DFT results

Within DFT (PBEsol), monoclinic CCs4N4Si (C2/m, no. 12) is found to have a modulus of rigidity (Hill average) of 7.32 GPa, an E_Hill of 19.82 GPa, a Hill-averaged Poisson ratio of 0.354, a polycrystalline longitudinal sound velocity of 2.817 km/s and an aggregate shear-wave velocity VS of 1.339 km/s.
tetragonal HIRb4Te (I4mm, no. 107) was studied in PET-MAD-S 1.6+D3(BJ) (machine-learned potential), where its modulus of rigidity (Hill average) equals 7.46 GPa, its E_Hill equals 18.83 GPa, its elastic stiffness constant C11 equals 23.80 GPa, its elastic stiffness constant C12 equals 4.77 GPa, its elastic stiffness constant C13 equals 8.93 GPa and its elastic stiffness constant C33 equals 27.23 GPa.
Within MACE-MPA-0 (machine-learned potential), trigonal NNbV (P31m, no. 157) is found to have a modulus of rigidity (Hill average) of 72.15 GPa, an E_Hill of 196.4 GPa, an elastic stiffness constant C11 of 357.8 GPa, an elastic stiffness constant C12 of 179.1 GPa, an elastic stiffness constant C13 of 181.1 GPa and an elastic stiffness constant C33 of 325.9 GPa.
rhombohedral Cd3MgSeTe3 (R3m, no. 160) was studied in PET-OMAD-S (machine-learned potential), where its modulus of rigidity (Hill average) equals 12.21 GPa, its E_Hill equals 33.25 GPa, its elastic stiffness constant C11 equals 59.30 GPa, its elastic stiffness constant C12 equals 31.03 GPa, its elastic stiffness constant C13 equals 28.64 GPa and its elastic stiffness constant C33 equals 66.55 GPa.
hexagonal AgBa2CuSb2 (P-6m2, no. 187) was studied in DFT (PBEsol), where its modulus of rigidity (Hill average) equals 29.40 GPa, its E_Hill equals 73.18 GPa, its elastic stiffness constant C11 equals 104.1 GPa, its elastic stiffness constant C12 equals 35.85 GPa, its elastic stiffness constant C13 equals 27.83 GPa and its elastic stiffness constant C33 equals 58.44 GPa.
Within rVV10, trigonal AlAsSeSn (P3m1, no. 156) is found to have a modulus of rigidity (Hill average) of 17.67 GPa, an E_Hill of 44.57 GPa, an elastic stiffness constant C11 of 83.17 GPa, an elastic stiffness constant C12 of 21.42 GPa, an elastic stiffness constant C13 of 17.97 GPa and an elastic stiffness constant C33 of 31.25 GPa.
Cd2Zn2S3Se (R3m) was studied in Stillinger-Weber (force field), where its modulus of rigidity (Hill average) equals 39.46 GPa, its E_Hill equals 99.84 GPa, its elastic stiffness constant C11 equals 125.1 GPa, its elastic stiffness constant C12 equals 44.17 GPa, its elastic stiffness constant C13 equals 41.24 GPa and its elastic stiffness constant C33 equals 133.8 GPa.
Within PET-OMAD-S (machine-learned potential), tetragonal AlAsIn2P2 (I-4m2, no. 119) is found to have a modulus of rigidity (Hill average) of 30.66 GPa, an E_Hill of 79.68 GPa, an elastic stiffness constant C11 of 115.3 GPa, an elastic stiffness constant C12 of 31.72 GPa, an elastic stiffness constant C13 of 52.54 GPa and an elastic stiffness constant C33 of 92.04 GPa.
Cd5SeTe4 (I-4) was studied in PET-OMAD-S (machine-learned potential), where its modulus of rigidity (Hill average) equals 13.42 GPa, its E_Hill equals 36.39 GPa, its elastic stiffness constant C11 equals 56.70 GPa, its elastic stiffness constant C12 equals 32.55 GPa, its elastic stiffness constant C13 equals 36.78 GPa and its elastic stiffness constant C33 equals 52.59 GPa.
tetragonal Hg2LiS4Tl (I-42m, no. 121) was studied in PET-MAD-S 1.6 (machine-learned potential), where its modulus of rigidity (Hill average) equals 14.44 GPa, its E_Hill equals 39.02 GPa, its elastic stiffness constant C11 equals 51.79 GPa, its elastic stiffness constant C12 equals 38.15 GPa, its elastic stiffness constant C13 equals 39.24 GPa and its elastic stiffness constant C33 equals 57.04 GPa.
Within PET-MAD-S 1.6 (machine-learned potential), tetragonal CaGeTe2 (P4/mmm, no. 123) is found to have a modulus of rigidity (Hill average) of 29.28 GPa, an E_Hill of 72.05 GPa, an elastic stiffness constant C11 of 83.16 GPa, an elastic stiffness constant C12 of 41.50 GPa, an elastic stiffness constant C13 of 7.41 GPa and an elastic stiffness constant C33 of 122.2 GPa.
triclinic GeO10Si3Sr2 (P-1, no. 2) was studied in DFT (PBEsol), where its modulus of rigidity (Hill average) equals 72.76 GPa, its E_Hill equals 183.1 GPa, its Hill-averaged Poisson ratio equals 0.259, its polycrystalline longitudinal sound velocity equals 6.920 km/s and its aggregate shear-wave velocity VS equals 3.949 km/s.
Within DFT (PBEsol), cubic ordered Hf0.75Ti0.25O2 (P-43m, no. 215) is found to have a modulus of rigidity (Hill average) of 56.80 GPa, an E_Hill of 158.0 GPa, an elastic stiffness constant C11 of 418.9 GPa, an elastic stiffness constant C12 of 152.0 GPa and an elastic stiffness constant C44 of 29.32 GPa.
NbRuZn2 (P4/mmm) was studied in PET-MAD-S 1.6 (machine-learned potential), where its modulus of rigidity (Hill average) equals 44.86 GPa, its E_Hill equals 123.0 GPa, its elastic stiffness constant C11 equals 225.2 GPa, its elastic stiffness constant C12 equals 212.2 GPa, its elastic stiffness constant C13 equals 91.02 GPa and its elastic stiffness constant C33 equals 220.7 GPa.
CuGaS2 (R-3m) was studied in MACE-MPA-0 (machine-learned potential), where its modulus of rigidity (Hill average) equals 19.96 GPa, its E_Hill equals 54.75 GPa, its elastic stiffness constant C11 equals 93.73 GPa, its elastic stiffness constant C12 equals 38.87 GPa, its elastic stiffness constant C13 equals 43.70 GPa and its elastic stiffness constant C33 equals 257.6 GPa.
trigonal C3NbTa2Ti3 (P3m1, no. 156) was studied in PET-OMat-S (machine-learned potential), where its modulus of rigidity (Hill average) equals 73.79 GPa, its E_Hill equals 194.2 GPa, its elastic stiffness constant C11 equals 361.8 GPa, its elastic stiffness constant C12 equals 89.07 GPa, its elastic stiffness constant C13 equals 85.19 GPa and its elastic stiffness constant C33 equals 343.8 GPa.
cubic ordered Zr3In0.5Al0.5 (Pm-3, no. 200) was studied in SevenNet-l3i5 (machine-learned potential), where its modulus of rigidity (Hill average) equals 21.71 GPa, its E_Hill equals 60.06 GPa, its elastic stiffness constant C11 equals 134.4 GPa, its elastic stiffness constant C12 equals 61.86 GPa, its elastic stiffness constant C44 equals 15.19 GPa and its Hill-averaged Poisson ratio equals 0.384.
V2MoWO10 (P-4) was studied in rVV10 (remark: not the ground state), where its modulus of rigidity (Hill average) equals 30.90 GPa, its E_Hill equals 70.59 GPa, its highest Γ-point phonon frequency of the simulation cell equals 947.1 cm-1, its largest atomic spin magnetic moment equals 0.667 Bohr magnetons, its E_mix (ref. VMoO5 and VWO5, both P4/n) equals 0.171 meV per atom and its Hill-averaged Poisson ratio equals 0.142.
Within DFT (PBEsol), monoclinic Al2Na2SSe2Te (C2, no. 5) is found to have a modulus of rigidity (Hill average) of 8.55 GPa, an E_Hill of 23.34 GPa, a Hill-averaged Poisson ratio of 0.365, a polycrystalline longitudinal sound velocity of 3.498 km/s and an aggregate shear-wave velocity VS of 1.615 km/s.
Within PET-OMat-S (machine-learned potential), orthorhombic Ca3K2Rb2Sb4Sr (Fmm2, no. 42) is found to have a modulus of rigidity (Hill average) of 8.36 GPa, an E_Hill of 21.55 GPa, a highest Γ-point phonon frequency of the simulation cell of 206.5 cm-1, an E_mix (ref. RbKCa2Sb2 and RbKSr2Sb2, both P4mm) of 3.699 meV per atom, a Hill-averaged Poisson ratio of 0.290 and a polycrystalline longitudinal sound velocity of 3.011 km/s.
Within MACE-MPA-0 (machine-learned potential), PtPdCuSn (I-4m2) is found to have a modulus of rigidity (Hill average) of 38.90 GPa, an E_Hill of 107.1 GPa, an elastic stiffness constant C11 of 183.0 GPa, an elastic stiffness constant C12 of 110.3 GPa, an elastic stiffness constant C13 of 132.9 GPa and an elastic stiffness constant C33 of 181.6 GPa.
Within MACE-MPA-0 (machine-learned potential), monoclinic Ca3Ga2Sb4 (C2/c, no. 15) is found to have a modulus of rigidity (Hill average) of 18.35 GPa, an E_Hill of 46.59 GPa, a Hill-averaged Poisson ratio of 0.270, a polycrystalline longitudinal sound velocity of 3.560 km/s, an aggregate shear-wave velocity VS of 2.000 km/s and a Debye characteristic temperature from elastic data of 213.2 K.
Within MACE-MPA-0 (machine-learned potential), tetragonal Cs5CuO2Te (P4/mmm, no. 123) is found to have a modulus of rigidity (Hill average) of 8.23 GPa, an E_Hill of 21.71 GPa, an elastic stiffness constant C11 of 33.99 GPa, an elastic stiffness constant C12 of 12.84 GPa, an elastic stiffness constant C13 of 12.52 GPa and an elastic stiffness constant C33 of 36.33 GPa.
orthorhombic AlAsGa3Sb3 (Pmm2, no. 25) was studied in DFT (LDA), where its modulus of rigidity (Hill average) equals 34.75 GPa, its E_Hill equals 87.39 GPa, its Hill-averaged Poisson ratio equals 0.257, its calculated Vickers hardness (empirical relation) equals 5.247 GPa and its polycrystalline longitudinal sound velocity equals 4.476 km/s.